ωB97M-V//r2SCAN+rVV10 gives the reaction Zr* + 4 F* + 2 HCOOH(g) → ZrF2(HCOO)2(g) + 2 HF(g) at the added Zr atom (originally bonded to 6 F) on β-ZrF4(100) with one added ZrF4 unit (1.54 nm² cell) (remark: r2SCAN+rVV10 missed its lab check on which materials etch) a total reaction energy per atom removed of 2.38 eV.

harmonic transition-state theory on rev-vdW-DF2 gives the reaction Al(N(CH3)2)3* → Al(N(CH3)2)2* + N(CH3)2* on Al-terminated RuAl(100) precovered with 1.9 dmbd per nm² (1.61 nm² cell, dmbd: 2,3-dimethylbutadiene) (remark: this method missed its lab check on clean surfaces' barriers; the layer rearranges into a higher form than its reference, and a lower one may exist; may be too fast, as any rise to the separated fragments isn't counted) a log10 of the forward rate constant in s⁻¹ at 200 °C of -7.4, a log10 of the forward rate constant in s⁻¹ at 300 °C of -4.6, a log10 of the forward rate constant in s⁻¹ at 400 °C of -2.6 and a log₁₀ of the reaction probability per gas-surface collision at 300 °C, without blocking by the layer of -15.7.

LC-ωPBE-D3(BJ)/SMD//B3LYP-D4 gives SiGe cluster model SiH₂(GeH₃)-H undergoing Si-H oxidation by H₂SO₅ in water (one-step oxidation mechanism, with 3 additional explicit waters, etchant as a preformed complex at 1 M) (remark: this method missed its lab check; the change with temperature is unreliable; B3LYP-D4 and ωB97M-V disagree, so the saddle may be misplaced) a log10 k (Eyring, per bond, k in s⁻¹, 80 °C, 1 M preassociated etchant) of -12.1 and a log10 k (Eyring, per bond, k in s⁻¹, 130 °C, 1 M preassociated etchant) of -9.9.

HSE06 ΔSCF on r2SCAN+rVV10 geometries gives a C atom (in C5HF6O2, which has no bond to the surface; bonded to O and 2 C; one of 2 alike) of reacted hexafluoroacetylacetone (enol) (split into C5HF6O2 (with no bond to the surface) and H (on N)) on amorphous Si2N2O with 1.7 NH2, 3.4 OH and 3.4 NH per nm² (coverage 0.85 per nm²) (remark: not checked against measurements; one small patch, and a learned potential made the glass; the surface is metastable, as it has a lower form; other products may be lower) a core-level C 1s binding-energy shift (relative to C bonded to O and 2 C in gaseous Hhfac, a mean over 2 such atoms) of -2.69 eV.

PBEsol (partly with r2SCAN force constants) + T-matrix and Boltzmann transport gives interstitial Fe in zinc-blende ZnSe (space group F-43m) (charge +1, 3 unpaired electrons, no free-carrier scattering, 1e20 defects/cm³) (remark: the same calculation in r2SCAN missed its lab check on dopants that give free carriers; the defect's scattering is probably a little low; leaves out scattering by the defect's spin or reorientation) a ⟨τ_ph-def⁻¹⟩ at 0.5 THz (IFC perturbation only) of 0.19 ns⁻¹, a ⟨τ_ph-def⁻¹⟩ at 1 THz (IFC perturbation only) of 8.1 ns⁻¹, a ⟨τ_ph-def⁻¹⟩ at 1.5 THz (IFC perturbation only) of 58 ns⁻¹, a ⟨τ_ph-def⁻¹⟩ at 2 THz (IFC perturbation only) of 47 ns⁻¹ and a ⟨τ_ph-def⁻¹⟩ at 3 THz (IFC perturbation only) of 30 ns⁻¹.

RPBE on rescaled r2SCAN geometries gives a single N atom inserted into amorphous Ta₅₀C₂₅N₂₅ (in equilibrium with ideal N₂(g), most favorable site 50% filled, mean across cells) (remark: not checked against measurements; a most stable site has a host atom moved to another place, and a lower one may have been missed; a cell of the glass isn't fully settled; a learned potential made the glass) a common logarithm of the gas pressure p (bar) at 25 °C of -35.0, a common logarithm of the gas pressure p (bar) at 100 °C of -26.1 and a common logarithm of the gas pressure p (bar) at 400 °C of -10.5.

HISS gives an O vacancy with added NH near the interface of SiO2 on the polar faces of 4H-SiC (model 3) (0.8 Å deep in amorphous SiO₂ measured from interface 1, SiO₂ on the (0001) Si face of 4H-SiC) (remark: one site in one model; the carrier is trapped on other atoms nearby; the passivant doesn't stay bonded at the defect; its rebonding leaves an atom further out short of a bond; not checked against measurements) an E_B vs. free NH radical, positive if bound, constant charge -1 of 5.17 eV.

HISS gives a V_Si-3H complex near the Si₄O₅N₂/Si(001) interface (in the silicon, 1.0 Å away from interface 1) (remark: one site in one model; its rebonding leaves an atom further out short of a bond; not checked against measurements) a total detachment energy of 3 H to free atoms at unchanged charge state +2 of 8.39 eV.

optB86b-vdW on r2SCAN geometries predicts that vacancy-assisted Ni migration in dipalladium silicide (Pd₂Si) (space group No. 189) (substitutional on the Pd site, paired with a Pd vacancy, chemical potentials limited by the elemental phases or spontaneous vacancy formation, competing compounds neglected) (remark: the same calculation in r2SCAN missed its lab check; diffusion in real samples may be far faster) has a diffusion activation energy at the equilibrium vacancy concentration under Pd-rich conditions of 2.78 eV and a diffusion activation energy at the equilibrium vacancy concentration under Si-rich conditions of 1.77 eV.

PBEsol on HSE06 geometries predicts that interstitial H (charge +1; at the interface; nearest its centre are H at 0.0 Å, Si at 1.6 Å and Ge at 1.7 Å) in a stack of coherently strained Si₀.₅Ge₀.₅ on (001) silicon (remark: atoms' shifts narrowly missed their lab check; one small model of the interface) has a defect-induced Si 2p BE shift in the initial-state approximation (one atom, 1.6 Å from the defect center) of 0.68 eV, a defect-induced Ge 2p BE shift in the initial-state approximation (one atom, 3.1 Å from the defect center) of 0.34 eV and a defect-induced Ge 2p BE shift in the initial-state approximation (one atom, 3.2 Å from the defect center) of 0.35 eV.

PW6B95-D3(BJ)//ωB97X-D3(BJ) predicts that gas-phase ligand exchange between SiH₂I₂ and BBr₃ to form SiHBrI₂ and BHBr₂ (remark: not checked against measurements) has a ΔH‡(298 K) relative to separated reactants on the singlet surface of 65.7 kJ/mol.

HISS predicts that the C_{Si}–V_{N} center in beta-trisilicon tetranitride (3-fold Si-coordinated N site, mean distance 1.74 Å, total magnetic moment 1 μB for q = -2 and 0 μB for q = -3, metastable configuration for q = -2) (remark: it has rearranged away from the named sites; the same atoms are lower as another defect; such barriers missed their lab check, and real ones can be far lower) has a classical e⁻ capture barrier (CCD curve crossing, q_initial = -2) of 0.75 eV, a Marcus barrier height for electron trapping at the defect with charge -2 of 0.20 eV and a Marcus barrier for hole capture in charge state -3 of 1.86 eV.

LAK on r2SCAN geometries gives a Zn atom (neighbours O at 1.95, 1.97 and 1.97 Å; nearest metal Zn at 2.72 Å; 2.11 Å from the defect) at an O vacancy (charge +1; the missing O was bonded to 4 Zn; nearest metals Zn at 1.8 Å, Zn at 2.1 Å, Zn at 3.1 Å, Zn at 3.2 Å and In at 3.4 Å) in amorphous multicomponent oxide with In, Ga and Zn cations in a mole ratio of 1:1:4 (remark: not checked against measurements; a learned potential made the glass; it may ionize in a larger cell; the isotropic part lacks core polarization; this form is never the stable one in HSE06) a Fermi contact term a_iso for ⁶⁷Zn of 246 MHz, a smallest-magnitude principal value of the ⁶⁷Zn hyperfine tensor of 236 MHz, a ⁶⁷Zn hyperfine principal value (intermediate in magnitude) of 237 MHz and a ⁶⁷Zn HFC tensor principal value of greatest magnitude of 266 MHz.

rev-vdW-DF2 with HSE06 band edges gives the point defect Rh_{Ga} in Ga₇AlAs₈ (gallium aluminum arsenide) (space group No. 216) (chemically ordered alloy, 4a site, 4 As neighbors, mean bond length 2.46 Å, elemental reservoirs) (remark: not checked against measurements) a defect formation energy with E_F halfway between the VBM and CBM of 1.74 eV and a most stable charge state with the Fermi level at midgap of 0.00 e.

r2SCAN+rVV10 gives a Pca2_1 HfO₂ (001) slab in vacuum (6 cation layers) (polar axis c, 1×2 cell, with 2 × (OH⁻ added on the positive face and H⁺ added on the negative face), doped with 2 N for O and 1 O vacancy per 52 Å² cell, dopants in the outermost cation layer at the polarization's positive face) (remark: not checked against measurements; includes a lasting rearrangement of the host) a mean count of cations coordinating N of 4, a mean nitrogen bond length ⟨d⟩ of 2.170 Å, a mean QTAIM charge of N of -1.69 e, a mean number of cations bound to NH2 of 2, a mean bond length of NH2 of 2.27 Å and a mean Bader charge of NH2 of -0.61 e.

LAK on r2SCAN geometries gives an O atom (bonded to 3 In; 1.88 Å from the defect) at interstitial H (charge +1; as a hydroxyl; nearest metals In at 2.4 Å, Zn at 2.5 Å, Zn at 2.6 Å, In at 2.6 Å and In at 2.6 Å) in amorphous multicomponent oxide with In, Ga and Zn cations in a mole ratio of 3:1:1 (remark: such values missed their lab check; a learned potential made the glass) a ¹⁷O quadrupole coupling C_Q (eQV_zz/h) of 5.12 MHz.